| formula | symmetry | system | theory | remark | calculated bandgap [eV] | experimental value |
|---|---|---|---|---|---|---|
| CuAgAl2S2Te2 | P1 | - | rSCAN | - | 1.7 | - |
| CdO | I4/mcm | (100) surface, 7.6 Å film | HSE06 | - | 1.4 | bulk CdO (Fm-3m): optical gap 2.3 eV |
| ordered Mg0.2Zn0.8Se0.8Te0.2 | C2 | - | r²SCAN0 | - | 3.1 | - |
| Fe7Co | Fm-3m | - | HISS | - | 0.0 | - |
| MnFe2Ge | F-43m | - | PBEsol+SOC | - | 0.0 | - |
| Y2CI2 | P-3m1 | ultrathin sheet, 3 ML | HSE12s+SOC | - | 0.9 | - |
| Y5RhPd4 | P4/mmm | (101) surface plane, 10.1 Å thick | r²SCAN+rVV10 | - | 0.0 | - |
| Sr5AgZn4 | P4/mmm | (110) surface plane, 10.7 Å thick | HSE06 | - | 0.0 | - |
| MgIn2Se4 | I-42m | - | LDA | - | 0.9 | - |
| Mn2Al | Fmmm | - | PBEsol+DMFT | - | 0.0 | - |
| Hf2PtS3Se3 | Cm | sheet, 1 layer | LDA | - | 0.8 | - |
| B2NP | P-4m2 | (100) surface plane, 10.1 Å thick | HSE06 | - | 0.8 | - |
| Y6Rh5Ga | Immm | - | HISS | - | 0.0 | - |
| LaNiSiN | P4/nmm | (100) surface plane, 9.5 Å thick | r²SCAN+rVV10 | - | 0.0 | - |
| ordered AlP0.2Sb0.8 | R3m | (11-20) surface plane, 6.4 Å thick | PBEsol | doubtful: the gap is so narrow that the bands may be crossed or inverted | 0.0 | - |
| Sr2ZnPAs | P21/m | - | HISS | - | 1.5 | - |
| TaPtSe5 | Cmcm | sheet, 2 layers | HSE06+D3(BJ) | - | 0.0 | - |
| LaY5Sb6 | C2/m | - | HSE06 | - | 0.0 | - |
| Hf2FePtSb2 | I-42d | - | PBEsol | - | 1.1 | - |
| SnMoSe3Te | Pm | ultrathin sheet, 2 ML | HSE06 | - | 0.0 | - |
| Ti3Ni3GeSi2 | - | (10-10) surface slab, ≈10-Å-thick layer, indices in the ordered crystal's lattice basis | HISS | - | 0.0 | - |
| CoC4N2H4Cl2 | Cmmm | - | HSE06 | - | 2.8 | - |
| Ti5Rh4Pt | P4/mmm | - | HSE06 | - | 0.0 | - |
| TiIrZn2 | F-43m | (110) surface, 6.5 Å film | HSE06 | - | 0.0 | - |
| CaIr2Sn2 | P4/nmm | (110) surface plane, 8.7 Å thick | HISS+SOC | - | 0.0 | - |
| Tl4InBr5 | I4/m | (100) surface, 5.2 Å film | HSE12s+SOC | - | 3.0 | - |
| Mg2Pt4Pd2B | - | (101) surface slab, around 9 Å thick, {111} surface in the parent cubic setting, substitutional Cd on the outermost Mg sites | HSE06 | - | 0.0 | - |
| Mn2NiPd | P4/mmm | - | PBEsol+DMFT | - | 0.0 | - |
| Ta5WMo6 | Immm | (001) surface plane, 20.3 Å thick | HISS | - | 0.0 | - |
| ordered Hg0.5Zn0.5Se | Pmn21 | - | PBEsol+D3(BJ) | doubtful: the gap is so narrow that the bands may be crossed or inverted | 0.1 | - |
| RaFAt | P4/nmm | - | PBEsol | - | 3.0 | - |
| InAsF6 | R-3 | (11-20) surface plane, 3.8 Å thick | HISS+SOC | - | 5.7 | - |